orthorhombic HgZnSe2 in Pna21, no. 33, (110) surface, top layer ZnSe, then ZnSe, from the bulk band edges / HSE06 hybrid DFT / electron affinity: 4.9 eV
scottyite (BaCu2Si2O7), (100) surface, top layer O, then a half layer of Ba2Si4, 2 O and 2 O, from the bulk band edges / r2SCAN meta-GGA / electron affinity: 3.9 eV